According to self-consistent HSE06 on r2SCAN+rVV10 geometries, a short-circuited Pd(111)/Hf0.5Zr0.5O2(001)/Pd(111) capacitor with a polar Pca2_1 film (8 cation layers, ordered cation arrangement, fcc palladium pseudomorphic to the film, single ferroelectric domain, abrupt junctions, P relative to centrosymmetric cubic fluorite) (remark: not checked against measurements; the electrode is strained by up to 5.4%; a hybrid is unreliable in the metal) has an out-of-plane E-field in the film (negative if depolarizing) of 3.9 MV/cm.
According to TASK on r2SCAN+rVV10 geometries, a short-circuited TiN(111)/ZrO2(001)/TiN(111) capacitor with a polar Pca2_1 film and Ti-terminated electrodes (8 cation planes thick, rock-salt TiN strained to fit the film, abrupt single-domain model, polarization counted from cubic fluorite, with 1/2 F added for each outermost cation at its top interface, polarized away from the top interface) (remark: not checked against measurements; a band edge is near the Fermi level in r2SCAN+rVV10, so carriers may spill into the film) has an out-of-plane E-field in the film (negative if depolarizing) of -4.3 MV/cm.
According to r2SCAN+rVV10, (0001)-oriented wurtzite-type Zn0.67Mg0.33O between Zr-terminated ZrB2(0001) electrodes at zero bias (8-cation-plane film, minority cations ordered in zigzag chains, AlB2-prototype ZrB2 strained to the film's in-plane lattice, single domain) (remark: not checked against measurements; an interface reacted; sensitive to the k-mesh; carriers spilled into the film in r2SCAN+rVV10, so barriers and fields reflect a pinned band edge, not the interface) has an out-of-plane E-field in the film (negative if depolarizing) of 5.6 MV/cm.
According to r2SCAN+rVV10, a shorted capacitor of polar (Pca21) HfO2 (001) between Al(111) electrodes (8 cation planes thick, fcc Al strained to fit the film, abrupt single-domain model, polarization counted from cubic fluorite) (remark: not checked against measurements; the electrode is strained by up to 7.3%) has an out-of-plane E-field in the film (negative if depolarizing) of 1.1 MV/cm.